With PBEsol, we obtain for ordered MnAl₂.₅Ga₀.₅ in Pnnm a density of states within about 0.4 eV of the Fermi level of 0.389 states/eV per atom, a spin polarisation near the Fermi level of 32.11 %, a largest spin moment on one atom of 0.960 μB and an energy of mixing from MnGa3 and MnAl3 in the P42/mnm structure of -12.24 meV/atom.

Calculations on the (100) surface of Ba4Sr4Ca5 in I4/m (14.8 Å film) with vdW-DF2 (remark: doubtful: it includes the strain energy of another functional's geometry) yield a surface energy of 0.33 J/m².

Calculations on ordered Mo₀.₅W₀.₅IrRh₃Ni₃ in I-42m with r2SCAN+rVV10 yield a density of states within about 0.4 eV of the Fermi level of 1.051 states/eV per atom, a spin polarisation near the Fermi level of -20.27 %, a largest spin moment on one atom of 0.720 μB and an energy of mixing from MoIrRh3Ni3 and WIrRh3Ni3 in the P-4m2 structure of -9.035 meV/atom.

With vdW-DF3-opt2, we obtain for NiScP (010) in Pnma (film 7.4 angstroms in thickness) (remark: doubtful: it includes the strain energy of another functional's geometry) a surface energy of 2.20 J/m².

Calculations on the (100) surface of CuFeSb in P4/nmm (5.8 Å film) with HSE06 (remark: doubtful: it includes the strain energy of another functional's geometry) yield a surface energy of 1.02 J/m².

Calculations on ordered Mg₀.₄Cd₀.₆Te (11-20) in R3m (film 9.2 angstroms in thickness) with r2SCAN yield a mean distance to the nearest neighbour of 2.767 Å, a distance between the film's outermost nuclei of 7.459 Å and a shortest distance between two atoms of 2.737 Å.

With MACE-MPA-0 (machine-learned potential), we obtain for GaAu₅Ba₂ (100) in I4mm (film 16.3 angstroms in thickness) a surface energy of 0.56 J/m².

With SevenNet-l3i5 (machine-learned potential), we obtain for a neutral oxygen self-interstitial in TiCdTeO₆ in P312 (27-atom supercell, elemental reference states) a defect formation energy of 1.81 eV.

With r2SCAN, we obtain for the (010) surface of Pb2HgO2Cl2 in C2/m (5.8 Å film) a surface energy of 0.38 J/m².

Calculations on Cd substituting for Al in Sc3CoAl3Sn2 in P31m (1 in 9) with PET-MAD-S 1.6 (machine-learned potential) yield a substitution energy of 0.78 eV.

With PBEsol, we obtain for IrNaS₂ (10-10) in P-3m1 (film 6.3 angstroms in thickness) a surface energy of 0.89 J/m².

Calculations on a neutral C interstitial in ScRh4Ga3 in Pmmm (32-atom cell) with PBEsol yield a density of states within about 0.4 eV of the Fermi level of 0.332 states/eV per atom.

With r2SCAN, we obtain for CrMo₃Nb₄ (110) in P4/mmm (film 4.5 angstroms in thickness) a net moment of 0.46 μB per atom.

With HSE06, we obtain for Ba3CaTe4 in Cmmm a calculated widest gap near the Fermi level of 2.269 eV and a calculated gap between filled and empty levels of 2.269 eV.

With SevenNet-0 (machine-learned potential), we obtain for the (001) surface of NbO2 in P21/c (10.1 Å film) a surface energy of 0.98 J/m².

With HSE06, we obtain for ordered PbSe₀.₇₅Te₀.₂₅ in P2₁/m a shortest distance between two atoms of 3.053 Å.